DFT results

Calculations on BiCoO3 (bismuth cobaltite) in R3c, No. 161 (under biaxial strain of -2% in the (0001) plane) with MACE-MPA-0 (machine-learned potential) yield an E_strained − E_unstrained of 5.551 meV atom⁻¹ and a direction-averaged in-plane stress σip (positive for tension) of -3.629 GPa.
With DFT-PBEsol, we obtain for Rh in Fm-3m a DOS near EF (about ±0.2 eV) of 1.272 states/eV per atom and a mean Fermi velocity ⟨vF⟩ of 6.198 10⁵ m/s.
Calculations on Cu3Ni3In2Sb2 in Pmm2, No. 25 with DFT-PBE yield a DOS near EF (about ±0.2 eV) of 0.372 states/eV per atom.
Calculations on Ta2NbSi6 in C222, No. 21 (under biaxial strain of -1.5% in the (001) plane) with DFT-PBE yield a volume of 14.3 Å^3/atom.